Calculations on Y3IrGa3Sn2 [P-62m] with r²SCAN yield an interband contribution to ε2 at 0.5 eV of 14, an interband contribution to ε2 at 0.75 eV of 7.6, an interband contribution to ε2 at 1 eV of 9.3, an interband contribution to ε2 at 1.25 eV of 13, an interband contribution to ε2 at 1.5 eV of 20 and an interband contribution to ε2 at 2 eV of 23.